DFT results

According to r2SCAN+rVV10//rev-vdW-DF2, the reaction N2H4* → 2 NH2* on Mo(321) precovered with 3.0 (CH3)3CN per nm² (1.67 nm² cell) (remark: not checked against measurements; the layer has a lower arrangement that the search missed; the search may have missed a lower arrangement of the layer) has a reaction energy (each species adsorbed separately) of -3.62 eV. According to r2SCAN+rVV10 on rescaled rev-vdW-DF2 geometries, subsurface H interstitial in Si-terminated h-MoSi2(10-11) (1.4 H/nm², most stable site at a depth of 2.15–4.3 Å) (remark: the same calculation in rev-vdW-DF2 missed its lab check on pure metals) has an absorption energy (H taken from gaseous ½ H2, negative if exothermic) of 1.02 eV and an energy relative to H on the surface of 1.57 eV. At the spin-polarized r2SCAN+rVV10 on geometries relaxed without spin level, the short-circuited Pd/PbZr0.5Ti0.5O3/Pd heterostructure (tetragonal P4mm film, all layers (001)-oriented) (17 cation planes thick, terminated by PbO, ordered solid solution, fcc palladium strained to fit the film, single domain) (remark: the same calculation in r2SCAN+rVV10 missed its lab check; an interface reacted; includes any change in the interface's bonding) shows a change in the electron barrier on polarization switching (pointing away from the electrode minus toward it) of -0.23 eV. At the RPBE-D3//r2SCAN+rVV10 level, NH2 adsorbed on β-Si3N4(0001) carrying 6.0 Cl atoms and 6.0 NH groups per square nanometre (intact molecule, surface coverage 0.67 nm^-2) (remark: not checked against measurements; at best metastable, as a reacted form is lower in r2SCAN+rVV10) shows an adsorption energy (negative if bound) of -0.12 eV. According to DFT (PBEsol), a coherently strained 2 ML W overlayer on Ru(0001) (remark: the added element's arrangement is assumed) has a work function of 5.44 eV. At the HSE06 hybrid DFT level, Rh on Sn's site in rutile SnO2 (space group P42/mnm) (charge +1, spin 1, about D2h symmetry, nucleus: Sn with 6 O at 2.06 to 2.08 Å, 5.87 Å from the atom with the most spin, mean of 4 alike) shows a net spin on the atom (in its Voronoi cell) of 0.000 electrons. At the r2SCAN+rVV10 level, the reaction Hf-O + H2 → Hf-H + H-O of one molecule with one Hf-O bond in amorphous phase of Hf2Si2O5N2 (at one 2.11 Å bond picked for a low product, with the attacked Hf bonded to 4 O and 2 N, and the leaving O to 3 Hf at angles of 91° and 122° to the bond, before the molecule comes) (remark: a learned potential made the glass) shows a Bader charge of the attacked Hf of 2.53 e and a Bader charge of the leaving O of -1.33 e. At the r2SCAN+rVV10 level, the ligand transfer O* + COF2 → O-COF* + F*, which hands F to a top Zr atom (originally bonded to 6 O) on clean (-111) facet of m-ZrO2 (lateral cell area of 1.33 nm²) (remark: the saddle covers only a later part of the step) shows a zero-point correction to the activation barrier (from the adsorbed state) of -0.02 eV and a zero-point correction to the transition-state energy (relative to the separated reactants) of 0.04 eV. At the PBEsol ΔSCF on r2SCAN+rVV10 geometries level, a C atom (in C2H5Ga; bonded to 3 H and C) of reacted GaEt3 (split into C2H5Ga (on Ta), C2H5 (on Ta), C2H4 (on Ta) and H (on Ta)) on adsorbate-free Ta (110) facet (surface coverage 0.81 nm⁻²) (remark: its lab check passed, but had no case like this; other products may be lower; the hole is probably overscreened in this small cell; a charge-transfer final state, so the main line may lie higher) shows a core-level C 1s binding energy (from the Fermi level, calibrated to one measured line) of 284.89 eV. At the BEEF-vdW on rev-vdW-DF2 geometries level, an ordered monolayer of the alcohol C18H38O (R-OH → RO* + H*, R = octadecyl, H* on a surface anion) on bare rutile TiO2(110) (Γ = 2.61 molecules nm⁻², 1/cell) (remark: this kind of calculation missed its lab check; sensitive to the slab's thickness; such changes were mostly too negative) shows a change in work function on coating (the step in the vacuum level, with no band bending) of -1.23 eV. At the r2SCAN meta-GGA level, the (101) facet of palladium monosilicide (PdSi) (space group Pnma) (MnP-type structure (b < a < c), 16.5 Å slab relaxed in a 1×1 cell, cleaved between atomic planes 0.85 Å apart, Si-terminated on both sides, Pd atom 0.59 Å below the outermost atom) shows an outward displacement from the bulk site of -0.10 Å, a lateral displacement from the bulk site of 0.03 Å, a Bader charge of -0.54 e and a shortest Pd-Si distance of 2.477 Å. At the PBE0-D3(BJ)/SMD//B3LYP-D4 level, the cleavage of the Al–P bond by HF in water for the AlCl2(H2O)-PH2 cluster model of AlP (3 additional explicit H₂O, etchant at 1 mol L⁻¹, path starting with binding of the new group at the metal center) (remark: this method missed its lab check; includes the metal's uptake of water; the metal may hold too few waters) shows a Gibbs energy of the reactant complex relative to the separated reactants (25 °C) of -4.7 kJ/mol, a Gibbs energy of the first transition state relative to the separated reactants (3 H transfers, 25 °C) of 9.0 kJ/mol, a Gibbs energy of the first intermediate relative to the separated reactants (with the bond whole and no new group other than water on the metal, 25 °C) of -62.3 kJ/mol, a Gibbs energy of the second transition state relative to the separated reactants (Al-F forms and H transfer, 25 °C) of -7.0 kJ/mol, a Gibbs energy of the second intermediate relative to the separated reactants (with the bond whole and a new group other than water on the metal, 25 °C) of -83.9 kJ/mol and a Gibbs energy of the product complex relative to the separated reactants (25 °C) of -110.3 kJ/mol. At the optB86b-vdW on r2SCAN geometries level, vacancy-mediated migration of yttrium in dititanium nitride (Ti2N) (space group P42/mnm) (occupying the Ti lattice site, associated with a missing Ti atom) (remark: not checked against measurements) shows a solute-vacancy binding energy (positive if they attract) of 0.36 eV. According to r2SCAN meta-GGA, F on C's site next to Ti on Si's site in 4H-SiC (space group P63mc) (4H polytype, charge +3, on the C site with 4 Si at 1.88 to 1.90 Å and the Si site with 4 C at 1.88 to 1.89 Å) has a Bader charge of C (mean over 2 atoms 3.8 Å from the defect's centre) of -2.73 e. According to RPBE//r2SCAN+rVV10, initially bare ZrN(100), after adsorbing 1.2 S per nm² (0.84 nm² cell) has a work function of 3.54 eV and a change in work function from the unmodified surface of 1.42 eV. At the r2SCAN meta-GGA level, an H-decorated O vacancy near the interface of Al2O3 with 4H-SiC(0001) (depth 0.8 Å in a-Al2O3 from interface 1, on Si-face 4H-SiC (0001)) (remark: one site in one model; a lower structure may be missing; the passivant doesn't stay bonded at the defect; not checked against measurements) shows a binding energy (positive if bound) relative to a free H atom (charge +2 before and after) of 2.42 eV.